Simulation summary

Formula & Symmetry & System & Functional & Remark & Result & observed \\
\hline
Pd$_{3}$NiAu$_{2}$ & P4/mmm, #123 & in the Pd$_{3}$NiCu$_{2}$ lattice & PBEsol & - & density of states within about 0.2 eV of the Fermi energy 0.870 states/eV per atom; spin polarization P close to the Fermi level -23.46 %; largest on-site spin moment 0.598 Bohr magnetons & - \\
FeCoAl$_{2}$ & P4/mmm, #123 & - & LDA & - & density of states within about 0.2 eV of the Fermi energy 0.813 states/eV per atom; mean Fermi velocity ⟨v$_{F}$⟩ 2.863 10⁵ m/s; spin polarization P close to the Fermi level -41.37 %; largest on-site spin moment 0.371 Bohr magnetons & - \\
TiIrCo$_{4}$ & F$\bar{4}$3m, #216 & ε_[001] = -1.2%, uniaxial & MS-B86bl & doubtful & density of states within about 0.2 eV of the Fermi energy 0.918 states/eV per atom; spin polarization P close to the Fermi level -49.39 %; largest on-site spin moment 1.646 Bohr magnetons & - \\
TiTa$_{2}$NiSi$_{4}$ & Pmm2, #25 & under an applied pressure of 1.5 GPa & r2SCAN & doubtful: it relaxed to a cell whose proportions differ from the given one's by over 8% & density of states within about 0.2 eV of the Fermi energy 0.430 states/eV per atom & - \\
Pt$_{5}$Cu & P$\bar{6}$2m, #189 & shear strain of +1.8% between the [0001] and [1$\bar{1}$00] directions & PBEsol & - & density of states within about 0.2 eV of the Fermi energy 1.586 states/eV per atom; strain energy 0.667 meV per atom; stress in shear 0.813 GPa & - \\
Cd$_{3}$PtGa$_{3}$Ge$_{2}$ & P$\bar{6}$2m, #189 & under an applied pressure of 3 GPa & r2SCAN & doubtful & density of states within about 0.2 eV of the Fermi energy 0.357 states/eV per atom & - \\
triiron aluminide & I4/mmm, #139 & (001) in-plane biaxial strain of -3% & r²SCAN+SOC & - & density of states within about 0.2 eV of the Fermi energy 0.694 states/eV per atom; largest on-site spin moment 2.544 Bohr magnetons; maximum magnitude of the site-projected orbital moment 0.073 Bohr magnetons & unstrained Fe3Al (Fm-3m): ordered moment = 2.2 μB (for Fe, Fe site with eight Fe neighbours) \\
Rh & Fm-3m & +2% biaxial strain in the (110) plane & PBEsol & - & density of states within about 0.2 eV of the Fermi energy 1.378 states/eV per atom; mean Fermi velocity ⟨v$_{F}$⟩ 5.807 10⁵ m/s; strain energy 20.33 meV per atom; mean in-plane normal stress in the tension-positive convention 11.49 GPa & - \\
Hf$_{3}$Ge$_{2}$ & P4/mbm, #127 & under an applied pressure of 7.5 GPa & HSE06 & - & density of states within about 0.2 eV of the Fermi energy 0.482 states/eV per atom & - \\
CaHgGe & P4/nmm & - & HSE06 & - & density of states within about 0.2 eV of the Fermi energy 0.167 states/eV per atom & - \\
Al$_{5}$MoRh$_{4}$ & P4/mmm, #123 & - & PBEsol & - & density of states within about 0.2 eV of the Fermi energy 0.460 states/eV per atom; spin polarization P close to the Fermi level 12.68 %; polycrystalline shear modulus in the Voigt-Reuss-Hill approximation 91.65 GPa; isotropic Young's modulus in the Voigt–Reuss–Hill (VRH) scheme 239.2 GPa; elastic stiffness constant C$_{11}$ 291.0 GPa; elastic stiffness constant C$_{12}$ 178.6 GPa & - \\
CoNi2In3 & P-3m1 & - & r2SCAN & - & density of states within about 0.2 eV of the Fermi energy 0.386 states/eV per atom; spin polarization P close to the Fermi level -24.15 %; largest on-site spin moment 1.538 Bohr magnetons & - \\
Ru7Ni & P2/m & on the lattice of Fe7Ni & HSE06 & - & density of states within about 0.2 eV of the Fermi energy 0.795 states/eV per atom & - \\
NbRhCo4 & F-43m & spins parallel & r2SCAN & - & density of states within about 0.2 eV of the Fermi energy 1.038 states/eV per atom; spin polarization P close to the Fermi level -57.49 %; largest on-site spin moment 1.851 Bohr magnetons & - \\
ZrPd$_{3}$ & Pm$\bar{3}$m, #221 & in the YPd$_{3}$ lattice & SCAN & - & density of states within about 0.2 eV of the Fermi energy 0.471 states/eV per atom; mean Fermi velocity ⟨v$_{F}$⟩ 2.293 10⁵ m/s & - \\
Sn$_{2}$ZrS$_{4}$Te$_{2}$ & P$\bar{3}$m1, #164 & ε_[11$\bar{2}$0] = -2.25%, uniaxial & rev-vdW-DF2 & - & density of states within about 0.2 eV of the Fermi energy 0.422 states/eV per atom; strain energy 2.673 meV per atom; uniaxial normal stress (compression negative) -1.482 GPa & - \\
TiMoSe$_{2}$Te$_{2}$ & P3m1, #156 & (0001) in-plane biaxial strain of +0.8% & vdW-DF-cx & doubtful: the average over energy may be far from the value at the Fermi level itself, and can even change the other way & density of states within about 0.2 eV of the Fermi energy 0.320 states/eV per atom & - \\
Hf$_{5}$TaVC$_{3}$ & P3m1, #156 & - & WC & - & density of states within about 0.2 eV of the Fermi energy 0.647 states/eV per atom; spin polarization P close to the Fermi level 4.67 %; largest on-site spin moment 1.083 Bohr magnetons & - \\
La2Ir3RhGe4 & P-4m2 & at 5 GPa & OFR2 & - & density of states within about 0.2 eV of the Fermi energy 0.552 states/eV per atom & - \\
Ag$_{5}$Si & Amm2, #38 & - & optB86b-vdW & - & density of states within about 0.2 eV of the Fermi energy 0.318 states/eV per atom & - \\
TaCu$_{3}$ & Fm$\bar{3}$m, #225 & - & TM & - & density of states within about 0.2 eV of the Fermi energy 0.363 states/eV per atom; mean Fermi velocity ⟨v$_{F}$⟩ 4.623 10⁵ m/s & - \\
AuIn$_{8}$ & I4/mmm, #139 & - & MS-B86bl & - & density of states within about 0.2 eV of the Fermi energy 0.416 states/eV per atom & - \\
TiMo$_{2}$Si$_{3}$Ge$_{3}$ & C2, #5 & ε_[010] = -1.2%, uniaxial & r2SCAN & - & density of states within about 0.2 eV of the Fermi energy 0.350 states/eV per atom; strain energy 2.104 meV per atom; uniaxial normal stress (compression negative) -3.986 GPa & - \\
Nb$_{8}$Pb & I4/mmm, #139 & - & r2SCAN & - & density of states within about 0.2 eV of the Fermi energy 1.081 states/eV per atom; polycrystalline shear modulus in the Voigt-Reuss-Hill approximation 31.43 GPa; isotropic Young's modulus in the Voigt–Reuss–Hill (VRH) scheme 88.50 GPa; elastic stiffness constant C$_{11}$ 181.4 GPa; elastic stiffness constant C$_{12}$ 154.4 GPa; elastic stiffness constant C$_{13}$ 134.9 GPa & - \\
GdPt3Ge & P4mm & - & LDA & - & density of states within about 0.2 eV of the Fermi energy 0.475 states/eV per atom; spin polarization P close to the Fermi level -11.52 %; largest on-site spin moment 6.873 Bohr magnetons & - \\
K2BiRuO6 & Fm-3m & - & r²SCAN-L & - & density of states within about 0.2 eV of the Fermi energy 0.516 states/eV per atom; spin polarization P close to the Fermi level 88.24 %; largest on-site spin moment 0.712 Bohr magnetons & - \\
NiCu$_{4}$Al$_{2}$ & R$\bar{3}$m, #166 & - & SG4 & - & density of states within about 0.2 eV of the Fermi energy 0.374 states/eV per atom & - \\
Mn$_{2}$Co$_{3}$Ge & P$\bar{3}$m1, #164 & - & PBEsol & - & density of states within about 0.2 eV of the Fermi energy 0.347 states/eV per atom; spin polarization P close to the Fermi level 99.80 %; largest on-site spin moment 2.904 Bohr magnetons; magneto-crystalline anisotropy energy per atom (positive values indicate an easy axis) 0.019 meV per atom; magnetocrystalline anisotropy energy density (positive for an easy axis) 0.265 MJ/m³; M$_{orb}$ for the most magnetic atomic species 0.012 Bohr magnetons & - \\
TiTa$_{7}$ & P4/mmm, #123 & in the TiW$_{7}$ lattice & r2SCAN & - & density of states within about 0.2 eV of the Fermi energy 1.315 states/eV per atom & - \\
Zr$_{3}$ReAl$_{3}$Si$_{2}$ & P$\bar{6}$2m, #189 & - & r2SCAN & - & density of states within about 0.2 eV of the Fermi energy 0.508 states/eV per atom; polycrystalline shear modulus in the Voigt-Reuss-Hill approximation 87.79 GPa; isotropic Young's modulus in the Voigt–Reuss–Hill (VRH) scheme 217.5 GPa; elastic stiffness constant C$_{11}$ 236.6 GPa; elastic stiffness constant C$_{12}$ 73.13 GPa; elastic stiffness constant C$_{13}$ 94.67 GPa & - \\
ZrMn2P2 & I4/mmm & - & r2SCAN & - & density of states within about 0.2 eV of the Fermi energy 0.683 states/eV per atom & - \\
Sc$_{2}$ZrPd & P4/mmm, #123 & (001) in-plane biaxial strain of +1% & TASK & doubtful: the average over energy may be far from the value at the Fermi level itself, and can even change the other way & density of states within about 0.2 eV of the Fermi energy 0.990 states/eV per atom & - \\